First-principles data

- Pd cluster with 5 atoms on θ-TaN(0001), the next N sites being fully occupied by NH, most stable configuration found, no reaction with the surface: DFT (PBEsol) (remark: the same calculation in r2SCAN+rVV10 missed its lab check; rests on an intact structure that is metastable against reacting with the surface; an idealized termination) energy to split into adsorbed clusters of 3 and 2 atoms 2.78 eV